WNbTe4 [P-3m1], neutral Nb vacancy defect, simulation box of 48 atoms by mBEEF (remark: doubtful: the cells may differ in a second way, such as a distortion that only some of them made, so their differences needn't come from the stated change) → density of states within about 0.4 eV of the Fermi level 0.416 states/eV per atom
SnGe7Si4 [Pm], neutral Sn interstitial, 24-atom cell, from the pure elements by r2SCAN-L (remark: doubtful: it includes the strain energy of another functional's geometry) → formation energy 4.00 eV
Mo5VTi2 [I4/mmm] by HSE → density of states within about 0.4 eV of the Fermi level 0.871 states/eV per atom
Nb2Mg2O7(010) surface [C2/m], t_film = 13.1 Å by optPBE-vdW (remark: doubtful: it includes the strain energy of another functional's geometry) → surface energy 0.82 J/m²
InBa2(010) surface [Pnma], t_film = 11.7 Å by GGA-PBEsol → work function 2.60 eV
CuP4, (010) slab, about 7 Å thick, with antimony in place of the outermost phosphorus by r²SCAN → work function 4.38 eV
CaScCu2Ga2 [P-3m1], (11-20) surface, 8.6 Å film by GGA-PBEsol → work function 4.04 eV
Cu3BiS4 [Pmn21], (010) surface, 13.0 Å film by GGA-PBEsol → work function 4.76 eV
Al6AgNiTi4 [Imm2] by r2SCAN+rVV10 → density of states within about 0.4 eV of the Fermi level 0.640 states/eV per atom
RhRu3Y2Si4 [P-4m2], neutral Rh-on-Ru antisite (site 3 of 3), relative to the pure elements, supercell of 30 atoms by r²SCAN → formation energy -0.48 eV
InGaP2 [R-3m], (11-20) surface, 4.0 Å film by HSE → mean distance to the nearest neighbour 2.296 Å, distance between the film's outermost nuclei 2.892 Å, shortest distance between two atoms 2.195 Å
InPdZrLi [F-43m], Pb dopant on an In site, 1 out of 8 by AM05 → computed widest gap near the Fermi level 0.639 eV, computed gap between filled and empty levels 0.000 eV